Calculated properties

| Formula | Space group | Case | Functional | Remark | Calculated Eg [eV] | experiment |
|---|---|---|---|---|---|---|
| rhombohedral CoNiO₆Ti₂ | R3, no. 146 | +3.6% uniaxial deformation along [0001], cell otherwise fixed | r2SCAN | not the ground state | 1.45 | - |
| cubic CTi₂ | - | - | LDA | - | 0.00 | - |
| rhombohedral GaInO₃ | R3c, no. 161 | - | LDA | - | 1.72 | GaInO3 (β-Ga2O3 type, C2/m): band gap 3.3 eV (approximate) |
| monoclinic ordered Ge₀.₂₅Si₀.₇₅O₂ | C2/m, no. 12 | -1% strain applied along the [001] axis | HSE06@PBE | - | 6.26 | - |